First-principles data

Within DFT-LDA, Nd-substituted m-phase HfO2 (P21/c) with a Nd cation fraction of 6.25% and a compensating O-vacancy fraction of 1.56% (εxx = εyy = +2% referred to the polar phase's (001) plane, this phase's own lowest-energy orientation, one SQS realization, Hf30Nd2O63) (remark: not checked against measurements) is found to have a min(apc, bpc, cpc) of 5.100 Å, an intermediate edge length of the pseudocubic cell of 5.101 Å and a longest pseudocubic axis of 5.310 Å. The removal of one surface atom as H2O(g) on initially pristine α-Al2O3(0001) with HCl adsorbed at 7.3 nm⁻² (lateral cell area of 1.37 nm²) was studied in r2SCAN+rVV10 (remark: not checked against measurements; a rebuilt layer, which a real surface needn't reach; an upper bound), where its minimum removal energy over the sites sampled, any ligands coming from the surface equals 2.26 eV. Within ωB97X-D3(BJ), the transition state of the gas-phase silylation SiH3N(CH3)2 + Si2H6 → CH3N(CH3)SiH2SiH3 + SiH4 (singlet path) is found to have an imaginary frequency magnitude of 310 cm-1, a length of the additional Si–Si bond between the two reactants of 2.54 Å, a MBO of the additional inter-reactant Si–Si bond of 0.45 and a sum of Hirshfeld atomic charges Σq over the fragment from reactant 1 of 0.02 e. Within HSE06 hybrid DFT, Pd on Si's site in zinc-blende SiGe in F-43m (an ordered alloy, net spin 0 μB at charge 0 and 1 μB at charge -1) (remark: the same atoms are lower as another defect; the spin is unsure; other motions may carry the capture; such barriers missed their lab check, and real ones can be far lower) is found to have a Marcus-theory energy barrier to hole capture, initial charge -1 of 0.53 eV. adsorbed SOCl2 on bare Cu(111) (coverage 1.14 per nm², reacted: split into SO (on Cu) and 2 × Cl (on Cu), 2 S-Cl bonds opened) was studied in r2SCAN+rVV10, where its total Bader charge on the initial adsorbate atoms equals -1.74 e and its change in surface work function due to the adsorbate equals 0.48 eV. Within ωB97M-V/C-PCM//B3LYP-D4, aqueous Mo-O scission with OH⁻ as the etching species (MoO2(OH)-OMoO2OH cluster for MoO3) (3 additional explicit water molecules, 1 M etchant, hydrolysis) (remark: this method missed its lab check; the metal has fewer neighbors than in many solids, so may react far more easily than its film; the metal may hold too few waters; ωB97M-V's barriers on metals are below measured ones; forms with a further bridge, which can be much lower, were left out) is found to have a ΔG‡ at 25 °C (maximum rise in G from the reactants or any prior minimum) of 20.9 kJ mol⁻¹ and a per-bond log10 TST rate (rate in s⁻¹) for 1 M etchant at T = 25 °C of 9.1. [Si(C6H4O2)2(OH)]− in water (trigonal bipyramidal, singlet, ligand bound by 4 phenolic O; ligand, in any protonation state: catecholate) was studied in B3LYP-D4/C-PCM with no outer waters, where its O-H bond distance (most positive H) equals 0.968 Å, its zero-point energy equals 504.7 kJ mol⁻¹ and its coordination number of silicon equals 5. Within RPBE + a Boltzmann size-effect model, L10 NiZn (no grain boundaries, completely diffuse surface scattering, orientation average) (remark: not checked against measurements; its bulk resistivity comes from a calculation that missed its lab check) is found to have a thin-film resistivity at 295 K and 5 nm thickness of 15.3 μΩ-cm, a thin-film resistivity at 295 K and 10 nm thickness of 10.3 μΩ-cm, a thin-film resistivity at 295 K and 20 nm thickness of 7.55 μΩ-cm and a thin-film resistivity at 295 K and 50 nm thickness of 5.77 μΩ-cm. Within HSE06 hybrid DFT, monoclinic (P21/c) ZrO2 with Sc on 6.25% of the cation sites and Ta on 6.25% of the cation sites (stress-free, one quasi-random Zr28Sc2Ta2O64 cell) (remark: not checked against measurements) is found to have a min(apc, bpc, cpc) of 5.135 Å, an intermediate edge length of the pseudocubic cell of 5.182 Å and a longest pseudocubic axis of 5.311 Å. Within rev-vdW-DF2, SiH3(ads) → SiH2(ads) + H(ads) on Si-terminated C54-phase TiSi2(111) is found to have a transition-state Si–H bond length for the bond being broken of 2.40 Å, a TS imaginary mode frequency with a frozen slab (absolute value) of 62 cm-1, a net adsorbate charge at the transition state from Bader analysis of -0.66 e and a ΔZPE‡ (forward) of -0.05 eV. interstitial Ru in amorphous Ta2O5 (net charge +4, mean of per-cell minimum-energy sites) was studied in r2SCAN meta-GGA (remark: a learned potential made the glass), where its Bader effective charge of Ru, positive for electron loss equals 1.85 e and its net spin moment equals 2 μB. Substitutional Co on the Ge site (Co_Ge) in ordered Ge0.25Si0.75 in No. 115 (alloy with an ordered atomic arrangement) was studied in r2SCAN with HSE06 band edges (remark: this method missed its lab check), where its highest stable charge q equals 1 e and its minimum stable charge q_min equals -1 e. Ga-doped antipolar orthorhombic Pbca Hf0.5Zr0.5O2 with 6.25% Ga on the cation sites and 1.56% charge-compensating O vacancies on the O sites (εxx = εyy = +2% referred to the polar phase's (001) plane, this phase's own lowest-energy orientation, one SQS realization, Hf15Zr15Ga2O63) was studied in r2SCAN meta-GGA (remark: not checked against measurements), where its min(apc, bpc, cpc) equals 4.938 Å, its intermediate edge length of the pseudocubic cell equals 5.139 Å and its longest pseudocubic axis equals 5.369 Å. Within HSE06 ΔSCF on r2SCAN+rVV10 geometries, a Hf atom (in C13H17HfO; bonded to O and 10 C, and to O of the surface) of the adsorbed product of the step O-H* + Hf(MeCp)2Me(OMe) → O-Hf(MeCp)2(OMe)* + CH4 on α-cristobalite SiO2(101) with 4.9 single silanols per nm² (coverage 0.61 per nm²) (remark: its lab check passed, but had no case like this; its calibration, in a metal, may not carry over; the product may have lower forms; less sure for a transition metal in a compound) is found to have a Hf 4f7/2 BE (vs. E_vac of the adsorbate-free surface, one-point calibration to experiment) of 21.78 eV. Within PBEsol ΔSCF on r2SCAN+rVV10 geometries, a C atom (in C3H7Cl2Si; bonded to 2 H, C and Si) of the adsorbed product of the step Si-H* + Si(nPr)Cl3 → Si-Si(nPr)Cl2* + HCl on dimerized Si(100) (2×1) with a monolayer of H, one on each dimer atom (θ = 0.85 nm⁻²) (remark: not checked against measurements; the product may have lower forms) is found to have a core-level C 1s binding-energy shift (relative to C bonded to 2 H, C and Si in gaseous Si(nPr)Cl3) of -1.64 eV. Within HSE06 hybrid DFT, substitutional Cr on the Ga site (Cr_Ga) in InGaZnO4 (indium gallium zinc oxide) in No. 10 (ordered cations, spin moment of 1 μB in the +2 charge state and 2 μB in the +1 charge state) is found to have a transition level ε(2+/+) measured from the VBM of 0.44 eV and a transition level ε(2+/+) measured down from the CBM of 2.58 eV. O interstitial in amorphous In-Ga-Zn-O (In:Ga:Zn = 1:1:4) (at a site where it rests at charge 0 as a peroxide ion, with O bonded to Zn at 2.03 Å, Zn at 2.10 Å, Zn at 2.11 Å, and O bonded to Zn at 1.96 Å, In at 2.26 Å) was studied in DD-PBE0 (remark: a learned potential made the glass; not checked against measurements, and a related check on crystals missed; a single hole may be bound too weakly; one site in one model), where its effective U parameter (correlation energy) equals -0.84 eV. Within r2SCAN meta-GGA, the (111) coherent twin boundary in GaAs (gallium monoarsenide) in No. 216 (rotation twin, in-plane biaxial strain of −2%, repeat distance 36 Å along the normal) (remark: not checked against measurements; a shift away from the gap comes only from the repetition) is found to have a theoretical decrease in band gap of 0.005 eV, a valence band edge shift with respect to the perfect crystal of 0.011 eV and a CBM shift relative to the perfect crystal of 0.007 eV. Within r2SCAN meta-GGA, interstitial H near the a-Al2O3/a-In3GaZn2O8 interface (in a-Al2O3 2.3 Å from interface 1, bound to 1 O at charge +1, to 1 Ga + 1 In at charge -1, Fermi energy at the a-In3GaZn2O8 valence-band edge, against the isolated H2 molecule) (remark: one site in one model; not checked against measurements) is found to have a defect formation energy in charge state +1 of -1.99 eV. Within RPBE, an adsorbed Ru monomer on clean θ-TaN(0001) (Ta-terminated) (remark: the same calculation in r2SCAN+rVV10 missed its lab check on barriers) is found to have an Ed (hopping, easiest direction) of 0.394 eV. An unsupported (111) film with a thickness of 0.67 nm, made of Ir (iridium) in No. 225 (3 atomic layers thick, top surface covered by an ordered oxygen overlayer at 7.8 atoms nm⁻², T = 300 K, current ∥ [10-1]) was studied in PBEsol on rescaled r2SCAN geometries (remark: not checked against measurements; functionals differ widely on its moments), where its ballistic conductance per unit width for a Fermi level shift of -0.2 eV equals 12.5 G₀/nm, its ballistic conductance per unit width for a Fermi level shift of -0.1 eV equals 13.1 G₀/nm, its ballistic conductance per unit width for a Fermi level shift of +0.1 eV equals 14.3 G₀/nm and its ballistic conductance per unit width for a Fermi level shift of +0.2 eV equals 11.6 G₀/nm. Within r2SCAN-D4//PBE0-D3(BJ), the gas-phase reaction ZnH(NHtBu) → Zn + tBuNH2 (remark: not checked against measurements) is found to have a single-step enthalpy barrier at 298 K of 240.7 kJ mol⁻¹. A surface N atom (bonded to 2 H and Al, and to B of the adsorbate; donating 3 H bonds to N; 0.2 Å above the adsorbate-free surface's top heavy atom) beside intact adsorbed BCl3 on NH2/NH3-terminated AlN(0001) (3:1, one adsorbate on each top Al atom) (θ = 1.00 nm⁻²) was studied in r2SCAN+rVV10 (remark: the slab has an unscreened polarization field), where its distance from N to its nearest bonded H neighbour equals 1.03 Å, its maximum N–H bond length equals 1.06 Å, its d_N-Al equals 2.09 Å, its N(surface)-B(adsorbate) bond distance equals 1.60 Å and its shortest H···N distance as hydrogen-bond donor equals 1.78 Å. gaseous AlF(NH2)2 (name: diamidofluoroaluminium) was studied in B2GP-PLYP-D3(BJ)//ωB97X-D3(BJ) (remark: not checked against measurements), where its first adiabatic ionization energy equals 9.51 eV. Within ωB97M-V/SMD//B3LYP-D4, aqueous acid attack by H3O⁺ on cluster-modeled Ta2O5 (TaO(OH)2-OTaO(OH)2) with hydrolytic Ta-O bond rupture (no further explicit waters, etchant at 1 mol/L, hydrolysis) (remark: this method missed its lab check; includes the metal's uptake of water; the metal may hold too few waters; with so few waters the separated reactants lie too high, so the etchant seems too reactive; forms with a further bridge, which can be much lower, were left out) is found to have an electronic energy change on forming the reactant complex from the isolated reactants of -108.3 kJ mol⁻¹, a ΔE‡ for Ta–O cleavage relative to separated reactants of -46.3 kJ mol⁻¹ and an electronic energy of the post-reaction complex with respect to the separated reactants of -56.8 kJ mol⁻¹. Within optB88-vdW//rev-vdW-DF2, the reaction of adsorbed Mo(CH2CHCH2) with adsorbed H to give adsorbed Mo and adsorbed CH3CHCH2 on the (111) surface of molybdenum (remark: this method puts whole depositions too far uphill) is found to have a reaction energy E_rxn, non-interacting separate adsorbates of 0.54 eV. Within scalar-relativistic r2SCAN, an isolated neutral Mg–Rb atom pair (collision: head-on, energy: CM frame, electronic state: lowest found) (remark: not checked against measurements) is found to have a distance of closest approach at 1000 eV of 0.4881 Å and a distance of closest approach at 3000 eV of 0.3181 Å. Within r2SCAN on r2SCAN+rVV10 geometries, the reaction Si-CH3 + HCl → Si-Cl + CH4 of one molecule with one Si-CH3 bond in hydrogenated amorphous silicon carbonitride (SiCN:H) with 39% H (modelled as Si36N22C28H54) (lowest found in a search over such bonds) (remark: barely checked against measurements; the glass is a bond-switching model; probably about 0.2 eV too low, to judge by coupled cluster on molecules; a higher saddle may lie on the way) is found to have a TS energy (relative to the isolated molecule and bare glass) of 0.84 eV. A Ga atom (with a share of the trapped electrons; neighbours O at 1.82, 1.90 and 1.95 Å; nearest metal In at 2.71 Å; 1.67 Å from the defect) at an O vacancy (charge 0; the missing O was bonded to 1 In and 2 Ga; nearest metals In at 1.5 Å, Ga at 1.7 Å, Ga at 2.8 Å, Zn at 3.2 Å and Zn at 3.3 Å) in non-crystalline In–Ga–Zn oxide with [In]:[Ga]:[Zn] = 2:1:1 was studied in r2SCAN ΔSCF (remark: not checked against measurements; a learned potential made the glass), where its Ga 2p BE shift vs. mean Ga BE of the defect-free film equals -0.32 eV. SiCl2OCH3 on the Si-terminated (10-12) surface of TaSi2 was studied in rev-vdW-DF2 (remark: this method missed its lab check), where its formation energy, gas references CH4, H2O, SiH4, HCl and H2 equals -2.70 eV. RuO4 adsorbed on a full inhibitor layer of (dimethylamino)trimethylsilane (bound by SiMe3(NMe2) → SiC5H14N* + ½ H2; 1.9 per nm²) on bare Ru(0001) (1.57 nm² cell) was studied in r2SCAN+rVV10 (remark: not checked against measurements; the inhibitors move aside, over an unknown barrier), where its energy change on adsorption of the intact molecule (negative if bound) equals -2.79 eV. Within CCSD(T)//ωB97X-D3(BJ), dissociative electron attachment to gas-phase CoCl3 yielding CoCl2⁻ + Cl (remark: not checked against measurements) is found to have a thermodynamic threshold (T = 0 K) of -0.66 eV.